Calculated properties

Formula, Symmetry, Method, Result
BiPbTeI3, No. 156, HSE06, calculated minimum direct band gap 1.81 eV
rhombohedral ZrPbO3, No. 160, HSE06, calculated minimum direct band gap 4.18 eV
ordered Ba0.5Sr0.5Cu2O2, No. 119, HSE06, calculated minimum direct band gap 2.95 eV
Si2O3, No. 167, HSE06, calculated minimum direct band gap 5.69 eV; volumetric mass density 2.22 g/cc; energy above the lowest-energy combination of other phases 125 meV per atom
TiThO4, No. 14, HSE06, calculated minimum direct band gap 4.75 eV
AcKO2, No. 166, HSE06, calculated minimum direct band gap 5.03 eV
Ga3AlSb4, I-42m, HSE06, calculated minimum direct band gap 1.15 eV
BiCdO2Br, Cmcm, HSE06, calculated minimum direct band gap 3.14 eV
MgK4Sb2, No. 166, HSE06, calculated minimum direct band gap 1.26 eV
In3PS2, No. 156, HSE06, calculated minimum direct band gap 1.06 eV
Hg4SiSe6, No. 9, HSE06, calculated minimum direct band gap 0.74 eV
CsPbPO4, Pnma, HSE06, calculated minimum direct band gap 5.36 eV